## rearranged form of bare monoclinic HfO2(001), then modified (O replaced by 2 F: 11.4 per nm²), recoil ejection of HfF4 from the surface, kick along the outward normal to the group HfF4 as a whole with ligands that it shared with its neighbours, which has 2 Hf-O, 1 Hf-F and 4 F-Hf bonds to the surface and whose Hf lies 1.22 Å below the highest atom, 1.06 nm² cell at 0 K
r2SCAN molecular dynamics results
remark: not checked against measurements; may be off, as the trajectory didn't conserve energy well; the threshold for a recoil of one of its atoms alone could be quite different
minimum recoil energy for ejection: 18.6 eV
ratio of the recoil energy threshold to the removal energy with atoms held fixed: 1.39